Calculated properties

C7H11N3O2S (P-1) | r²SCAN+rVV10 | electrons per atom (filled shells, N 2p) 3.5 | band centre from the valence band top (filled shells, N 2p) -5.38 eV | electrons per atom (filled shells, S 3p) 3.8 | band centre from the valence band top (filled shells, S 3p) -3.12 eV
SrLaPd (Cmcm) | r²SCAN+rVV10 | unscreened plasma energy of free electrons 3.33 eV | least unscreened plasma energy over polarisations 2.50 eV | lowest plasmon 9.68 eV | plasmonic quality −ε1/ε2 at 633 nm 0.49 | sunlight absorbed by an opaque piece 44 % | daylight through a 10 nm film 43 %
Ba3SrPtBi2 (Immm) | r²SCAN+rVV10 | volume 42 Å³ per atom
Sn2SbSe (P4/mmm) | r²SCAN+rVV10 | plasma frequency 5.29 eV | rms Fermi velocity 8.09 ×10⁵ m/s | resistivity times mean free path 16.5 ×10⁻¹⁶ Ω m² | lowest plasma frequency 5.12 eV | highest plasma frequency 5.61 eV | resistivity times mean free path along best axis 16.2 ×10⁻¹⁶ Ω m²